## gamma-trititanium pentoxide, N replacing O (site 1 of 3), substituted fraction x = 1/20
HSE12 results
electronic density of states near the Fermi level (within about 0.4 eV): 0.170 states/eV per atom

## iron diantimonide [Pnnm], (010) surface, thickness t = 9.6 Å
DFT-PBEsol results
vacuum work function: 4.7 eV

## BiCuO₃ [Pnma], (100) surface, thickness t = 13.2 Å
DFT-r2SCAN results
remark: doubtful: it includes the strain energy of another functional's geometry
E_surf: 0.4 J m-2

## Hf₃O [P6₃22], (112̄0) surface, thickness t = 11.0 Å
HISS results
remark: doubtful: it includes the strain energy of another functional's geometry
E_surf: 2.8 J m-2

## CuMgO₂ [Cmme], Au replacing Cu, substituted fraction x = 1/8
DFT-PBEsol results
electronic density of states near the Fermi level (within about 0.4 eV): 0.247 states/eV per atom

## La₆GeTe₃S₂ [C2/m], (010) surface, thickness t = 6.4 Å
DFT (LDA) results
remark: doubtful: it includes the strain energy of another functional's geometry
E_surf: 0.9 J m-2

## Cu₂Ag [Fd3̄m], neutral Cu on the Ag site, 48-site supercell, μ_Cu at the Cu-rich limit
DFT-HSE06 results
remark: doubtful: it includes the strain energy of another functional's geometry
defect formation enthalpy ΔHf: 0.4 eV

## CsO₄Br [I4₁/amd], (001) surface, thickness t = 14.8 Å
r²SCAN+D3(BJ) results
IP: 7.6 eV

## PuPt2Si2 [P4/nmm], (100) surface, 6.3 Å film
DFT-r2SCAN results
remark: not the ground state
vacuum work function: 4.1 eV

## CaYAgS3 [P21/m], (010) surface, 7.8 Å film
DFT-HSE06 results
calculated min. direct gap: 2.943 eV

## TiZrS₂Se₂ [P2/m]
rev-vdW-DF2 results
atomic volume: 22 Å³/atom

## Ca2PdAuAl2Ge2 [Pm]
DFT-r2SCAN results
electronic density of states near the Fermi level (within about 0.4 eV): 0.288 states/eV per atom

## CuH₃NCl [I2₁3], neutral Cu monovacancy, 48-atom host supercell
DFT-PBEsol results
calculated max. energy gap near EF: 2.602 eV
calculated ε(lowest unoccupied) − ε(highest occupied): 0.000 eV

## V4C3 [Cmmm], neutral C interstitial, 28-atom cell
DFT-r2SCAN results
max. displacement of host atoms: 0.072 angstrom

## α-copper(II) orthovanadate [P1̄], Al replacing Cu (4-fold site), substituted fraction x = 1/6
r²SCAN+rVV10 results
net μ_spin per cell: 4 Bohr magnetons
largest single-site spin moment (m_max): 0.641 Bohr magnetons

## Zn₂PtTa [P4mm]
r²SCAN+rVV10 results
electronic density of states near the Fermi level (within about 0.4 eV): 0.323 states/eV per atom

## CuAu₃Ba₂ [Fmmm], neutral Au monovacancy (site 2 of 2), supercell size: 36 atoms, reference: pure elements
BEEF-vdW results
remark: doubtful: it includes the strain energy of another functional's geometry
defect formation enthalpy ΔHf: 1.1 eV

## PtBa₂Si [R3m], (112̄0) surface, thickness t = 6.5 Å
BEEF-vdW results
electronic density of states near the Fermi level (within about 0.2 eV): 1.121 states/eV per atom

## CdHg3Se3S [R3m]
DFT-r2SCAN results
mass density: 7.136 g cm⁻³
average nearest-neighbor distance ⟨dNN⟩: 2.609 angstrom
unit-cell parameter a: 8.650 angstrom
length of lattice vector c: 10.59 angstrom
Se–neighbour distance averaged over the 4 closest atoms: 2.670 angstrom
S–neighbour distance averaged over the 4 closest atoms: 2.584 angstrom

## AlW₄Nb₅ [P4/mmm]
DFT-HSE06 results
calculated electronic band gap: 0.0 eV

## InSc₂YN₄ [Imma]
SevenNet-l3i5 (machine-learned potential) results
E_f: -1.3 eV atom⁻¹

## In2Al [Fddd], neutral Al interstitial, 36-atom cell, In-rich
MS-PBEl results
remark: doubtful: it includes the strain energy of another functional's geometry
defect formation enthalpy ΔHf: 0.1 eV

## 1T-niobium diselenide
rev-vdW-DF2 results
electronic density of states near the Fermi level (within about 0.4 eV): 0.546 states/eV per atom

## chromium diphosphide [C2/m], (100) surface, thickness t = 3.5 Å
DFT-PBEsol results
E_surf: 1.6 J m-2

## orthorhombic perovskite lanthanum gallate, Y replacing La, substituted fraction x = 1/8
RS-DDH results
calculated max. energy gap near EF: 5.885 eV
calculated ε(lowest unoccupied) − ε(highest occupied): 5.885 eV
experimental value: undoped LaGaO3 (orthorhombic perovskite, Pnma): band gap = 4.4 eV

## AgNa₂AsS₄ [I4̄], neutral native As interstitial, 32-atom host supercell
TASK results
calculated max. energy gap near EF: 1.673 eV
calculated ε(lowest unoccupied) − ε(highest occupied): 0.000 eV

## VB3 [C2/m], Al substituting for B (4-fold site), 1 in 18
GAM results
electronic density of states near the Fermi level (within about 0.4 eV): 0.221 states/eV per atom

## zinc silicate phase II, Ru replacing Zn, substituted fraction x = 1/16
AM05 results
remark: doubtful: a missing or small moment may come from starting with too little spin, or none
net μ_spin per cell: 2 Bohr magnetons
largest single-site spin moment (m_max): 1.540 Bohr magnetons

## SnGe4Si [Pm], Pb substituting for Sn (next to 3 Ge and 1 Si), 1 in 4
DFT-PBEsol results
substitutional energy: 0.7 eV

## Al₄NiLa₂Ge₂ [I4/mmm]
DFT-r2SCAN results
atomic volume: 20 Å³/atom

## AuPt₂Hf, (110) surface slab, around 12 angstroms thick, outermost gold swapped out for silver
DFT-HSE06 results
vacuum work function: 4.6 eV

## manganese disilicide [I4/mmm], (001) surface, thickness t = 3.7 Å
DFT-r2SCAN results
electronic density of states near the Fermi level (within about 0.2 eV): 0.324 states/eV per atom
electron spin polarization in an energy window around EF: -19.69 %
largest single-site spin moment (m_max): 3.097 Bohr magnetons
orbital magnetic moment of the most magnetic element: 0.018 Bohr magnetons